Simulation summary

crystal  method  remark  activation energy (E_a) relative to the adsorbed reactant state [eV]
CHNH* → HCN* + H* on the Si-terminated NiSi2(111) surface  r2SCAN+rVV10//rev-vdW-DF2  the same calculation in rev-vdW-DF2 missed its lab check  1.53